DFT results

H-covered AlN(0001), reaction GaCl3(g) + H* → GaCl2* + HCl(g) (exchange with a surface group; the molecule's Cl atom bonds to the surface group's H atom, and the rest of the molecule stays on the surface) at a surface Al atom, H on three top atoms in four, 1.00 nm² cell by rev-vdW-DF2//r2SCAN+rVV10 (remark: not checked against measurements) -> surface reaction barrier from the adsorbed reactant, E_act 1.51 eV, relative energy of the transition state (zero = separated reactants) -0.42 eV
amorphous In-Ga oxide (In:Ga = 3:1), Ga atom (bonded to 5 O; 3.88 Å from the defect) at an O vacancy holding one H (charge +1; as H on metal; the missing O was bonded to 1 In and 2 Ga; nearest metals Ga at 1.8 Å, Ga at 2.2 Å, In at 2.3 Å, In at 3.2 Å and Ga at 3.2 Å) by LAK on r2SCAN geometries (remark: such values missed their lab check; a learned potential made the glass) -> C_Q (e²qQ/h) of ⁷¹Ga 5.7 MHz
an isolated pair of neutral He and Fe atoms, lowest electronic state found, head-on collision, by centre-of-mass energy by scalar-relativistic MP2 (remark: not checked against measurements) -> minimum interatomic separation R_min in a collision at 1000 eV 0.219 Å, minimum interatomic separation R_min in a collision at 3000 eV 0.1177 Å
Al-doped rutile TiO2 with 2 Al replacing Ti and 1 O vacancy per 16 formula units, lowest arrangement found, (100) film at 0% biaxial strain, space group Fmm2, the ideal rutile cell's axes by PBEsol on r2SCAN+rVV10 geometries (remark: not checked against measurements; functionals give different space groups) -> average Born effective charge of O along the a axis -2.73 e, mean O BEC along b -2.73 e, mean Born effective charge Z*_cc of O -3.44 e
bixbyite In2O3 [Ia-3], interstitial H, charge +1, no free-carrier scattering, 1e20 defects/cm³ by PBEsol (partly with r2SCAN force constants) + T-matrix and Boltzmann transport (remark: the same calculation in r2SCAN missed its lab check on dopants that give free carriers; the defect's scattering is probably a little low) -> κ_ph at T = 200 K 20.3 W/(m·K), κ_ph at T = 400 K 8.87 W/(m·K), κ_ph at T = 600 K 5.93 W/(m·K)
*NH3 → *NH2 + *H over Co(0001) by rev-vdW-DF2 (remark: not checked against measurements) -> reaction energy with each species adsorbed separately -0.07 eV
(La, Ta) co-doped monoclinic HfO2 (P21/c) with 6.25% La and 6.25% Ta on the cation sites, epitaxially strained to the (001) plane of the polar phase at -2% biaxial strain, in its own lowest-energy orientation, single Hf28La2Ta2O64 SQS by r2SCAN+rVV10 (remark: not checked against measurements) -> min(a_pc, b_pc, c_pc) 4.957 Å, second-longest pseudocubic lattice parameter 5.150 Å, longest edge of the pseudocubic cell 5.377 Å
CHCHCHCHCHC adsorbed on Al-terminated γ-TiAl(110) by r2SCAN+rVV10//rev-vdW-DF2 (remark: the same calculation in rev-vdW-DF2 missed its lab check; the slab's lower magnetic state isn't used) -> ΔE_form (ref. CH4(g) and H2(g)) 7.12 eV
rock-salt TiN(001) / C11b MoSi2(110) junction, stacking from bottom to top, 12:6 coincidence cell, strain ≤ 2%, close-packed rows rotated by 3° from one crystal to the next by r2SCAN meta-GGA (remark: an idealized interface) -> interlayer spacing (between the lower TiN and the upper MoSi2) 2.56 Å, shortest N–Si bond length across the TiN(bottom)/MoSi2(top) interface 2.69 Å, shortest N–Mo bond length across the TiN(bottom)/MoSi2(top) interface 2.42 Å, shortest Ti–Si bond length across the TiN(bottom)/MoSi2(top) interface 2.66 Å, shortest Ti–Mo bond length across the TiN(bottom)/MoSi2(top) interface 2.79 Å
isolated Ti_ad on pseudomorphic Ti_2ML/Ta(110) by DFT (PBEsol) (remark: not checked against measurements; the added element's arrangement is assumed) -> surface migration energy by the hopping mechanism, easiest direction 0.127 eV, hopping diffusion barrier along the second easiest direction 0.158 eV
clean CoSi2(111) surface with Si–Co–Si trilayer termination, C atom (bonded to O and Mo; one of 5 alike) of intact adsorbed Mo(CO)6, surface concentration Γ = 0.91 nm⁻² by r2SCAN ΔSCF on r2SCAN+rVV10 geometries (remark: its lab check passed, but had no case like this; at best metastable, as a reacted form is lower) -> C 1s XPS peak position on a Fermi-referenced binding-energy scale calibrated with one measured line 286.14 eV
ferroelectric orthorhombic zirconium dioxide, Sc on the Zr site by DD-RSH-CAM (remark: this method missed its lab check) -> highest stable charge q 1 e, minimum stable charge q_min -1 e
clean ruthenium (0001) surface, reaction HfCl4 → HfCl3* + Cl* at a full inhibitor layer of butylphosphonic acid (bound by BuPO3H2 → PC4H10O3* + ½ H2; 5.7 per nm²), less one molecule per cell,, simulation cell cross-section 1.57 nm² by r2SCAN+rVV10 (remark: the inhibitors move aside, over an unknown barrier; the reference layer relaxed to a lower form) -> partial charge of the reacting Ru atom at the transition state from Bader analysis 0.07 e, partial charge of the reacting Hf atom at the transition state from Bader analysis 2.57 e, partial charge of the reacting Cl atom at the transition state from Bader analysis -0.57 e
Al7BN8 [Cm], Na on the B site, atomically ordered alloy by r2SCAN meta-GGA -> nearest-neighbour Na–N distance, charge state -1 2.21 Å, sodium displacement from the lattice site in the -1 charge state 0.14 Å, nearest-neighbour Na–N distance, charge state -2 2.23 Å, sodium displacement from the lattice site in the -2 charge state 0.16 Å
clean Al(110) surface after uptake of 4.4 I atoms/nm², reaction I(g) → I(surface), 0.90 nm^2 surface supercell by RPBE//r2SCAN+rVV10 (remark: r2SCAN+rVV10 missed its lab check) -> mean energy change of the reaction on going from zero to this coverage -2.26 eV
gas-phase dissociation InCl(OH2)⁻ (in loosely held pieces) → In(OH2)⁻ (as loosely held pieces) + Cl by ωB97M-V//ωB97X-D3(BJ) (remark: not checked against measurements) -> dissociation energy at 0 K 4.67 eV
gas-phase dissociative ionization e⁻ + In(iPr-fmd)2 → In(iPr-fmd) + iPr-fmd⁺ (rearranged) + 2 e⁻, iPr-fmd: N,N'-diisopropylformamidinato by r2SCAN-D4//ωB97X-D3(BJ) (remark: not checked against measurements) -> reaction threshold energy from thermochemistry at 0 K 7.34 eV
clean W-terminated WC(0001) surface with an adsorbed Au_3 cluster, putative global minimum, unreacted with the surface by r2SCAN+rVV10 (remark: this method missed its lab check) -> −E_form per atom of the adsorbed cluster, relative to isolated adatoms (positive = stable) -0.02 eV, energy to remove one atom from the cluster as an isolated adatom 0.02 eV, formation energy per atom with respect to bulk metal -0.32 eV, average binding energy per atom of the supported cluster, free-atom reference (positive = bound) 4.14 eV
(OH + H)/Si(100)-(2×1) (1 OH and 1 H per dimer, all OH on the same side of the row), reaction O-H* + HfCl4 → O-HfCl3* + HCl, 1.18 nm² supercell, gas pressure 10 Pa by transition-state theory on optB88-vdW//r2SCAN+rVV10 (remark: r2SCAN+rVV10 missed its lab check on sticking probabilities) -> Arrhenius parameter E_a for the rate constant from the adsorbed state at 250 °C 0.52 eV, lg(k/s⁻¹) for the reaction starting from the adsorbed state, 250 °C 7.5, log10 k_r (reverse reaction, k_r in s⁻¹) at 250 °C 11.3, log10 of the probability of reaction per gas-surface collision at 250 °C -0.1
amorphous InGaZnO4 (cooled at 3 K/ps), O atom (bonded to 1 Ga and 2 Zn; 3.08 Å from the defect) at an O vacancy (charge 0; the missing O was bonded to 1 In, 1 Ga and 2 Zn; nearest metals Ga at 1.5 Å, Zn at 1.5 Å, In at 2.2 Å, Zn at 2.5 Å and Zn at 3.6 Å) by r2SCAN meta-GGA (remark: such values missed their lab check; a learned potential made the glass) -> ¹⁷O NMR quadrupolar coupling parameter C_Q 4.13 MHz, quadrupole asymmetry parameter η 0.05
intact N2 molecule in the interstitial space of amorphous In–Ga–Zn oxide (In/Ga/Zn = 1/2/1), site next to a void, relaxing at q = 0 to an N2 molecule with one N–Zn bond of 2.36 Å and no metal bond on the other N, Fermi level at the CBM, referenced to gas-phase N2 by HISS (remark: a learned potential made the glass; not checked against measurements; without dispersion; one site in one model; includes a lasting rearrangement of the glass) -> formation energy in charge state 0 1.13 eV
the aqueous cleavage of the Si-O bond of Si(OH)2F-OSiH3 (a cluster model of SiO2) by NH2OH (by its O), 3 further explicit waters, etchant at 1 mol/L, an alternative to the lowest path found, associative path by ωB97M-V/SMD//B3LYP-D4 (remark: this method missed its lab check) -> Gibbs energy of activation at 25 °C taken as the largest increase from the reactants or any preceding minimum 83.1 kJ/mol
α-cristobalite SiO2(101) with 4.9 single silanols per nm², reaction O-Ru(C5H5)* + HCOOH → O-Ru(O2CH)* + CpH (co-reactant's ligand exchange; following O-H* + RuCp2 → O-Ru(C5H5)* + CpH; the grafted Ru is bonded to one O and one OH of the surface), 1.63 nm² cell by RPBE//r2SCAN+rVV10 (remark: not checked against measurements; other bonds change too) -> overall reaction energy, from separated reactants to separated products 1.78 eV
aqueous cleavage of the Si-F bond of Si(OSiH3)3-F (a cluster model of fluorinated SiO2) by acid hydrolysis with H3O⁺, plus 3 explicit H2O, etchant conc. 1 M, proceeding associatively by ωB97M-V/C-PCM//B3LYP-D4 (remark: this method missed its lab check; the change with temperature is unreliable; probably too high, as the hydronium must stay beside the bond) -> log10 of the Eyring rate constant per bond (s⁻¹) at 80 °C and 1 M etchant -6.7, log10 of the Eyring rate constant per bond (s⁻¹) at 160 °C and 1 M etchant -5.1